DFT results

Task: estimate the hybrid DFT (HSE06) result for CaScZrN3 [P3m1].
Answer: computed band gap Eg 1.5 eV

Q: What does DFT (r2SCAN) give for HfZr4Sb4 [Cmcm, no. 63]?
A: The atomic volume is 22 Å^3/atom.

Q: What does HSEsol give for Li2CdSnSe4 [Pmn21]?
A: The E_f is -0.9 eV/atom.

Q: What does DFT (r2SCAN) give for BaRh3Pb2 [P6/mmm, no. 191]?
A: The magnetic moment is 0.0 Bohr magnetons per atom.